DFT results

formula  symmetry  system  theory  remark  result
3C-SiC(001)-2x1, H-covered except at the site  -  reaction SiH2(g) → SiH2* (addition to dangling bonds; one Si atom bonds to the bare site) at a bare Si atom, next to an H-covered Si atom, in-plane cell area 1.52 nm²  ωB97M-V//r2SCAN+rVV10  not checked against measurements; a structure isn't fully relaxed  E(product) − E(separated reactants) -2.43 eV
CH3CH2CH2CH2 adsorbed on Ir(100)  -  -  rev-vdW-DF2  -  minimum adsorbate–surface C–Ir distance 2.13 Å; intramolecular C–C bond length of the adsorbed species 1.52 Å; C-H bond length of the adsorbed species 1.15 Å
amorphous oxide with a metal composition of In:Ga:Zn = 3:1:1  -  O atom (neighbours In at 2.09 Å (which has 6 O), In at 2.12 Å (6 O), In at 2.15 Å (6 O)), quenched structure 5, no defects, broadening of 1 eV, energy axis shifted so the ZnO peak matches experiment  r2SCAN with a full core hole  not checked against measurements; a learned potential made the glass  oxygen K-edge photoabsorption cross section at peak 1 of 2 1.08 Mb; maximum cross-section σ_max of O K-edge absorption peak 2 of 2 0.94 Mb
HfN  Fm-3m  free-standing 0.76 nm diameter [100] nanowire, 18 atoms per repeat, as Hf9N9, 300 K, current along the wire  RPBE on rescaled r2SCAN geometries  not checked against measurements  ballistic conductance 6.22 G₀; ballistic conductance per unit cross-sectional area 1.03 ×10¹⁵ S/m²; ballistic conductance per area normalized to the bulk value 0.991; conductivity normalised by its bulk value at the same constant τ 0.815